First-principles data

Crystal & Symmetry & System & Theory & Result \\
\hline
Be8C5Si & #119 & - & AFQMC on cohesion (against r²SCAN) & change in cohesive energy on going from DFT to auxiliary-field QMC -0.16 eV per atom \\
MnO3Sr2 & #31 & - & r²SCAN & atomic volume 15.6 Å3/atom \\
CsMg(BF4)3 & R-3 & (0001) surface & r²SCAN & specific surface energy 0.13 J/m² \\
Cs8In6O26Si7 & #1 & - & r²SCANh & atomic volume 16.9 Å3/atom \\
α-ThSi2-type lanthanum disilicide & - & - & r²SCAN & elastic shear modulus 42 GPa; Young modulus 108 GPa \\
In3Te4Br & Pna21 & - & r²SCAN+rVV10 & magnetic moment per atom 0.00 μB per atom \\
BaSr5TiRu3SbO18 & R3 & - & r²SCAN & spin-spiral twist rate q 158 ° per nm; spin-spiral period length 2π/q 23 angstrom \\
LaTaTcO6 & F-43m & - & r²SCAN & density 7.03 g cm⁻³; energy above the lowest-energy combination of other phases 118 meV/atom; E_coh 6.70 eV per atom \\